{"formula": "WAgPtNi", "sg": "No. 119", "xc": "optB86b-vdW", "cell volume per atom [Å³/atom]": 14.4}
{"formula": "Li3SbSe2S2", "sg": "Fmm2", "xc": "PET-OMat-S+D3(BJ) (machine-learned potential)", "cell volume per atom [Å³/atom]": 22.3}